Computed values

amorphous SiO2 with 4.1 OH/nm², band of the antisymmetric N-C stretch of CH3 bonded to N (mixed with the rock of CH3 bonded to N; one mode per cell) at the reacting site before the step O-H* + (O)2Hf(C5H5)(NMe2)* → (O)3Hf(C5H5)* + HNMe2 (earlier: HfCp(NMe2)3 binds at O-H and loses NMe2 as HNMe2, then the grafted group loses NMe2 as HNMe2 to another O-H), 1.5 nm² surface cell by rev-vdW-DF2 (remark: such values missed their lab check in r2SCAN+rVV10; one small patch, and a learned potential made the glass) → harmonic frequency ω 1131 cm⁻¹
ZrO2(-111) (monoclinic, hydroxylated, 4.5 bridging OH/nm²), band of the antisymmetric Hf-O stretch of O bonded to Hf and Zr (mixed with the Zr-O stretch of O bonded to Hf and Zr; antisymmetric Zr-O stretch of O bonded to Hf and three Zr; 2 modes per cell) at the reacting site after the step O-H* + O-HfCl3* → (O)2HfCl2* + HCl (earlier: HfCl4 binds at O-H and loses Cl as HCl), 1.3 nm² surface cell by r²SCAN+rVV10 (remark: the product may have lower forms) → mean length of the bonds involved in the stretch 1.984 angstrom, bond-parallel Cartesian force constant k_∥ between the two bonded atoms 12.5 eV/Å²
4H-carborundum, Cl_C–Mg_Si pair, minimum-energy configuration at every charge state by DFT-HSE06 (remark: not checked against measurements) → relaxation volume of the defect with charge 0 16.8 Å^3, slope of the defect formation energy versus biaxial strain in the (001) plane (tensile positive) for charge state 0 -438 meV/%, lowest slope of formation energy vs. tensile strain among defect orientations, uniaxial stress along [100], charge 0 -220 meV/%, strain derivative of the defect formation energy for uniaxial stress along [100] (tensile strain positive), charge state 0, maximum over defect orientations -145 meV/%
SiO2 on Si(001) (model 2), Si dangling bond (backed by three Si, a centre of the Pb family) near the interface, 1.1 Å into the Si from interface 1, total charge +1, reaction: Si-H → bare Si + H in a nearby bond by DFT-r2SCAN (remark: one path at one site in one model; the same calculation in HSE06 missed its lab check) → saddle-point energy vs. neutral passivated site plus a hole at E_V of Si 2.43 eV, product-state energy relative to the isolated neutral passivated site and a hole at the top of the Si valence band 1.74 eV
bond-cleaving attack of F⁻ in water on the Mo–N bond of MoO2(OH)-NHMoO2OH (a model cluster for an oxidized Mo nitride surface), microsolvated by 3 extra waters, 1 mol/L etchant, metal binds the entering ligand first by r²SCAN-D4/SMD//B3LYP-D4 (remark: this method missed its lab check; the metal has fewer neighbors than in many solids, so may react far more easily than its film; the metal may hold too few waters; ωB97M-V's barriers on metals are below measured ones; forms with a further bridge, which can be much lower, were left out) → maximum Gibbs energy rise from the reactants or any minimum to a later transition state at 25 °C 16.0 kJ mol⁻¹, decadic logarithm of the Eyring–Polanyi rate per bond in s⁻¹ at 25 °C with etchant at 1 mol dm⁻³ 10.0
gaseous AsH2(NiPr2), name: (diisopropylamino)arsine by ωB97M-V//ωB97X-D3(BJ) (remark: the ion is at best metastable) → N 2p component of the MO hosting the attached electron after geometry relaxation of the anion 56 %, As 4p component of the MO hosting the attached electron after geometry relaxation of the anion 26 %, H 1s component of the MO hosting the attached electron after geometry relaxation of the anion 7 %, C 2p component of the MO hosting the attached electron after geometry relaxation of the anion 4 %, root-mean-square (RMS) radius of the orbital occupied by the extra electron in the geometry-optimized anion 2.2 angstrom
the product complex of the gas-phase silylation Rh(Me-amd)(CO)2 + Si2H6 → Rh(SiH3)(CO)2 + SiH3N(C(CH3)(NCH3))(CH3), singlet; Me-amd: N,N'-dimethylacetamidinate by ωB97X-D3(BJ) → Rh-N internuclear distance for the bond broken in going from reactants to products 2.11 angstrom, MBO of the Rh–N bond that breaks in the reaction 0.33, length of the silicon–silicon bond that breaks during the reaction 3.66 angstrom, Mayer bond index of the scissile Si–Si bond 0.00, d(Rh–Si) for the bond formed by the reaction 2.39 angstrom, bond order (Mayer) of the Rh–Si bond formed on going from reactants to products 0.81
gaseous Rh(iPr-amd)(CO), name: carbonyl(N,N'-diisopropylacetamidinato)rhodium by binary-encounter-Bethe (BEB) theory on G0W0 levels//ωB97X-D3(BJ) (remark: not checked against measurements) → k_iz (Maxwellian, T_e = 2 eV) 2e-15 m³/s, k_iz (Maxwellian, T_e = 3 eV) 1.1e-14 m³/s, k_iz (Maxwellian, T_e = 5 eV) 6e-14 m³/s, k_iz (Maxwellian, T_e = 10 eV) 2.8e-13 m³/s
adsorbate-free Ir(111), band of the antisymmetric N-C stretch of CH3 bonded to N (mixed with the rock of CH3 bonded to N; the lower in wavenumber of 2 such; one mode per cell) at the reacting site after the step SiMe3* → SiMe2* + Me* (earlier: SiMe3(NMe2) dissociates at its bond to NMe2), 1.0 nm² surface cell by r²SCAN+rVV10 (remark: not checked against measurements; the product may have lower forms) → infrared intensity I_⊥ (per cell, field perpendicular to the surface plane) 0.0 km/mol
diamond cubic Si (Fd-3m), N on Si's site next to S on Si's site, charge 0, spin 1/2, about C3v symmetry, nucleus: Si with 4 Si at 2.36 to 2.37 Å, 5.92 Å from the atom with the most spin, mean of 6 alike by DD-PBE0 on HSE06 geometries (remark: the cell is far too small for this state; sensitive to the k-mesh) → net unpaired spin inside the atomic Voronoi polyhedron 0.008 electrons
Si2N2O (Cmc21), vanadium (V, which isn't a vacancy) on Si's site, charge 0, spin 1/2, about C1 symmetry, nucleus: N with 2 Si at 1.71 to 1.72 Å and 1 V at 1.84 Å, 1.84 Å from the atom with the most spin by DD-PBE0 on HSE06 geometries → ¹⁴N isotropic hyperfine coupling constant -6.96 MHz, nitrogen-14 anisotropic hyperfine parameter (A∥ − a)/2 -1.58 MHz, net unpaired spin inside the atomic Voronoi polyhedron -0.006 electrons
amorphous In-Ga oxide (In:Ga = 2:1), In atom (bonded to 6 O; 3.38 Å from the defect) at an O vacancy holding two H (charge 0; as two H on metals; the missing O was bonded to 4 In; nearest metals In at 2.2 Å, In at 2.2 Å, In at 2.3 Å, In at 2.4 Å and Ga at 3.7 Å) by HSE06 on r²SCAN geometries (remark: such values missed their lab check, which had only other elements; a learned potential made the glass; the sign means little, as η is near 1) → ¹¹⁵In quadrupole coupling C_Q (eQV_zz/h) -99 MHz
β-Si3N4(0001) with 6.0 NH2 and 6.0 NH per nm², etch step (*N)2(*NH)SiF + HBr(g) → (*N)2SiBrF···*NH2 (HBr adding across the Si-N back bond (to *NH)), 1.50 nm² cell by r²SCAN+rVV10 (remark: not checked against measurements; a proton is already shared or passed in the adsorbed state) → pre-reaction adsorption energy, negative for a bound state -1.25 eV
near-interfacial Si-site C in the Al2O3/4H-SiC(0001) system, Si-face 4H-SiC (0001) with Al2O3, interface 1, site 1.0 Å inside the 4H-SiC bonded to 3 C atoms and 1 O atoms by TASK (remark: one site in one model; shallow levels aren't counted; includes a wider rearrangement of the stack) → q(E_F = E_VBM), 4H-SiC 0.00 e, stable defect charge in the n-type limit (E_F = E_CBM) of 4H-SiC -2 e
amorphous InGaO_x (In/Ga = 1/2), O atom (bonded to 3 Ga; 2.48 Å from the defect) at an O vacancy holding one H (charge -1; as H on metal; the missing O was bonded to 3 Ga; nearest metals Ga at 1.9 Å, Ga at 2.2 Å, Ga at 2.5 Å, Ga at 2.5 Å and Ga at 2.9 Å) by DFT-r2SCAN (remark: not checked against measurements; a learned potential made the glass; metals trap two of the electrons, and in HSE06 such forms are almost never as stable as charge +1; includes a lasting rearrangement of the glass; without the cell's charged background, about 0.2 eV higher per unit of positive charge; with the core hole its sign may differ) → initial-state O 1s binding energy relative to the average for oxygen in the defect-free film 0.34 eV, O 1s binding energy shift without final-state effects, relative to the same atom in the absence of the defect 0.11 eV
reconstructed clean β-Ga2O3(010) surface after adsorption of 7.3 HBr molecules per nm², removal of one surface atom as H2O(g), 1.37 nm² supercell by RPBE//r²SCAN+rVV10 (remark: not checked against measurements; a rebuilt layer, which a real surface needn't reach; an upper bound) → ΔE_rem (minimum over sites found, any ligands supplied by the surface) 1.23 eV